DFT results

orthorhombic NbPtGe in Pnma by MACE-MPA-0 (machine-learned potential) → formation energy per atom -0.57 eV per atom
Ta4Rh5 in I4/mmm by r²SCAN → formation energy per atom -0.53 eV per atom
hexagonal Au₅Ag in P6̄2m by HSE (remark: doubtful: it includes the strain energy of another functional's geometry) → formation energy per atom -0.02 eV per atom
tetragonal La₂Au₂Al in P4/mbm by r²SCAN+D3(BJ)+SOC (remark: doubtful: it includes the strain energy of another functional's geometry) → formation energy per atom -0.76 eV per atom